First-principles data

Formula & Case & Method & Remark & ¹⁷O quadrupole coupling constant (C_Q) [MHz] & EFG tensor asymmetry \\
\hline
amorphous phase of InGaZnO$_{4}$ (3 K/ps quench) & O atom (bonded to 1 In, 1 Ga and 2 Zn; 2.60 Å from the defect) at an O vacancy (charge 0; the missing O was bonded to 1 In, 1 Ga and 2 Zn; nearest metals Ga at 1.5 Å, Zn at 1.5 Å, In at 2.2 Å, Zn at 2.5 Å and Zn at 3.6 Å) & r2SCAN & such values missed their lab check; a learned potential made the glass & -2.67 & 0.82 \\